PBEsol ΔSCF on r2SCAN+rVV10 geometries predicts that a surface Rh atom (bonded to H and 9 Rh; level with the adsorbate-free surface's top heavy atom; one of 3 alike) beside the adsorbed product of the step Et* → CH2=CH2* + H* (earlier: Et is adsorbed alone) on pristine rhodium (111) substrate (adsorbed at an areal density of 1.01/nm²) (remark: the product may have lower forms) has a core-level Rh 3d5/2 binding energy (from the Fermi level, calibrated to one measured line) of 306.77 eV and a core-level Rh 3d5/2 binding-energy shift (relative to the substrate's own line) of -0.45 eV.